Computed values

Q: What does ωB97M-V//ωB97X-D3(BJ) give for the gas-phase dissociation BCl(NEtMe) → BCl + NEtMe (remark: not checked against measurements)?
A: The ΔE_diss(0 K) is 3.52 eV.

Task: estimate the HSE06 on r2SCAN geometries result for an O atom (bonded to 3 Ga; 3.93 Å from the defect) at interstitial H (charge -1; as a hydroxyl; nearest metals Ga at 2.3 Å, Zn at 2.8 Å, Ga at 3.0 Å, Ga at 3.1 Å and Ga at 3.1 Å) in amorphous Ga-Zn oxide (Ga:Zn = 5:1) (remark: such values missed their lab check; a learned potential made the glass; metals trap two of the electrons, and in HSE06 such forms are almost never as stable as charge +1).
Answer: nuclear quadrupole coupling constant C_Q of ¹⁷O 5.64 MHz

Q: What does HSE06 ΔSCF give for an Al atom (bonded to 4 N at 1.88 to 1.93 Å; 1.4 Å into the Al0.25Ga0.75N from the interface at the N face (000-1) of Al0.25Ga0.75N) in a stack of SiO2 on the polar faces of Al0.25Ga0.75N (remark: atoms' shifts narrowly missed their lab check; one small model of the interface; the frozen core made Al's shifts 12% off in test molecules)?
A: The Al 2p XPS peak shift toward higher binding energy from the average position inside the Al₀.₂₅Ga₀.₇₅N is 0.26 eV.

Task: estimate the optB88-vdW//rev-vdW-DF2 result for Rh(cyclo[C(CHCH3)CHCHCHCH])(chd) adsorbed on Rh(211) (chd: 1,3-cyclohexadiene) (remark: the same calculation in rev-vdW-DF2 missed its lab check; some starts fell apart, so it may be short-lived).
Answer: E_f [reference phases: Rh(s), CH₄(g), H₂(g)] 9.33 eV

Task: estimate the r2SCAN meta-GGA result for an added magnesium atom in amorphous SiO₂ of low density (mean over cells' lowest sites) (remark: not checked against measurements; the glass is a bond-switching model).
Answer: (2+/0) charge transition level above the VBM 3.28 eV

Q: What does DD-PBE0 give for a substitutional H on an O site in amorphous indium zinc oxide (In/Zn = 1/1) (mean over sites) (remark: a learned potential made the glass; not checked against measurements; only 9 of 21 sites gave a value; in r2SCAN it would probably ionise first at some sites)?
A: The lowest single-jump barrier, M–H → M′–H, charge +1 is 1.39 eV.

Q: What does PBEsol ΔSCF on r2SCAN+rVV10 geometries give for a C atom (bonded to H and 2 C; one of 3 alike) of gaseous tris(acetylacetonato)aluminium (Al(acac)3) (isolated molecule) (remark: its lab check passed, but lacked some of these elements)?
A: The carbon 1s ionisation energy referred to the vacuum level and calibrated against one measured line is 289.43 eV and the ΔBE(C 1s) vs. gas-phase CH₄ (reference C bonded to 4 H) is -1.41 eV.

Q: What does optB88-vdW//r2SCAN+rVV10 give for the reaction Hf(OiPr)4 → Hf(OiPr)3* + OiPr* (Hf(OiPr)4 = tetraisopropoxohafnium) at a full inhibitor layer of acetylacetone (enol) (bound by Hacac → C5H7O2* + ½ H2; 2.7 per nm²), less one molecule per cell, on clean (111) surface of copper (1.48 nm² cell) (remark: not checked against measurements; a product has no bond to the surface, and might desorb; the inhibitors move aside, over an unknown barrier)?
A: The ΔE_r for forming the adsorbed products from the non-interacting reactants is -1.90 eV.

Q: What does DFT (PBEsol) give for wurtzite-type GaN with lithium substituted on 8.33% and silicon on 16.7% of the cation sites (stress-free, one quasi-random Ga36Si8Li4N48 cell) (remark: not checked against measurements)?
A: The piezoelectrically stiffened longitudinal sound velocity along the c axis is 8.24 km/s.

Q: What does r2SCAN meta-GGA give for an O atom (bonded to 3 In; 2.70 Å from the defect) at an O vacancy (charge 0; the missing O was bonded to 3 In and 1 Ga; nearest metals In at 1.5 Å, Ga at 1.8 Å, In at 2.6 Å, In at 2.7 Å and Ga at 3.2 Å) in InGaZnO₄ in a low-density amorphous state at 5.53 g/cm³ (remark: not checked against measurements; a learned potential made the glass; includes a lasting rearrangement of the glass; with the core hole its sign may differ)?
A: The initial-state chemical shift of the O 1s binding energy from its mean in the defect-free film is 0.03 eV and the ΔE_B(O 1s, initial state) with respect to the same site in the defect-free cell is 0.29 eV.

Q: What does harmonic transition-state theory on RPBE//rev-vdW-DF2 give for the elementary step SiH₃CH₃* + * → SiH₂CH₃* + H* on tetragonal WSi₂(112) with Si termination (remark: the reactant is unbound in this method, so this means little)?
A: The log₁₀ of the forward rate constant k_f (s⁻¹) at 200 °C is 7.3, the log₁₀ of the forward rate constant k_f (s⁻¹) at 300 °C is 8.0 and the log₁₀ of the forward rate constant k_f (s⁻¹) at 400 °C is 8.5.

Q: What does r2SCAN+rVV10 on rescaled r2SCAN geometries give for the F–vacancy complex in Ir [Fm-3m, #225] (vacancies in equilibrium, under 1 bar each of HF and H2, if no compound forms) (remark: not checked against measurements)?
A: The log₁₀ solubility of F (F/host atomic ratio) at 100 °C is -64.1, the log₁₀ solubility of F (F/host atomic ratio) at 400 °C is -36.9 and the log₁₀ solubility of F (F/host atomic ratio) at 800 °C is -24.2.

Q: What does RPBE//rev-vdW-DF2 give for the reaction H2* → 2 H* on Si-terminated CoSi2(111) precovered with 13.5 Si per nm² (1.12 nm² cell) (remark: the saddle has no imaginary mode on a rigid slab)?
A: The energy barrier for the surface reaction from the adsorbed initial state is 0.79 eV, the reverse barrier referenced to the products adsorbed separately is 1.45 eV and the transition-state energy referenced to the vapor-phase reactant is 0.81 eV.

Task: estimate the HSE06 hybrid DFT result for interstitial Zn in Ge-I (net spin 0 μB at charge +2 and 1 μB at charge +1) (remark: such values missed their lab check).
Answer: emission linewidth at 0 K for electron capture by the +2 charge state 0.04 eV and spectral width of the emission at T = 0 K (h⁺ capture, initial q = +1) 0.04 eV

Q: What does r2SCAN-D4//ωB97X-D3(BJ) give for the gas-phase dissociative ionization e⁻ + Pd(acac)2 → Pd(acac) + acac⁺ (rearranged) + 2 e⁻ (acac: acetylacetonato) (remark: not checked against measurements)?
A: The thermodynamic energy threshold E_thr at 0 K is 12.22 eV.

Q: What does RPBE//r2SCAN+rVV10 give for the etch step *ZrF5 + *O + HF(g) + H2O(g) → *ZrF5-F + *O-H + H2O(g) (HF splitting its H-F bond over ZrF5 and O, with H2O as the proton's relay) on F-covered monoclinic ZrO₂(-111), 18.0 F atoms/nm² (1.33 nm² cell) (remark: not checked against measurements; a barrierless path may exist; a higher saddle may lie on the way; other bonds change too; the saddle covers only a later part of the step; the saddle may be that of another motion; the surface is metastable, as it has a lower form)?
A: The forward activation energy, relative to the initial state (IS) is 1.50 eV, the E_TS − E_separated reactants is 0.68 eV and the overall barrier including desorption (largest rise from any state to a later one) is 1.68 eV.